Ge(100)-(2×1) with one OH and one H per dimer, all OH on the same side of the dimer row, reaction O-H* + AlMe2(OiPr) → O-AlMe(OiPr)* + CH4 (first ligand exchange), 1.28 nm² surface cell by HSE06-D3(BJ)//r2SCAN+rVV10 (remark: r2SCAN+rVV10 missed its lab check on barriers) -> activation barrier relative to the adsorbed state 0.96 eV, ΔETS with reactants at infinite separation as reference -0.98 eV, barrier for the back reaction of the adsorbed products 1.27 eV
α-cristobalite SiO2(101) with 4.9 single silanols per nm², reaction O-Ga(NMe2)2* + H → O-Ga(NMe2)(NMeCH2)* + H2 (hydrogen abstraction by a radical; following O-H* + Ga(NMe2)3 → O-Ga(NMe2)2* + HNMe2; the grafted Ga is bonded to one O and one OH of the surface), 1.63 nm² cell by RPBE//r2SCAN+rVV10 (remark: not checked against measurements) -> activation barrier relative to the adsorbed state -0.03 eV, ΔETS with reactants at infinite separation as reference 0.02 eV, barrier for the back reaction of the adsorbed products 0.64 eV
H-passivated Si(110) with a single H on every outermost Si atom, reaction Si-H* + Si2Cl6 → Si-Si(SiCl3)Cl2* + HCl (ligand exchange on a hydrogen-ended surface; SiCl3 = trichlorosilyl), 1.25 nm² supercell by rev-vdW-DF2//r2SCAN+rVV10 (remark: not checked against measurements) -> energy barrier relative to the adsorbed reactants 2.32 eV, saddle-point energy relative to the reactant asymptote 1.90 eV, transition-state energy relative to the adsorbed products 1.53 eV, overall barrier height including desorption, max(Ej − Ei) over all states i and later states j 2.32 eV
bare α-Al2O3(0001), reaction SiCl3* → SiCl2* + Cl* (further dissociation; following Si2Cl6 → SiCl3* + SiCl3*; the grafted Si is bonded to one O of the surface; SiCl3 = trichlorosilyl), 1.37 nm² cell by rev-vdW-DF2//r2SCAN+rVV10 (remark: not checked against measurements) -> activation barrier from the start of the path 0.10 eV, reverse activation barrier Ea(rev) 0.00 eV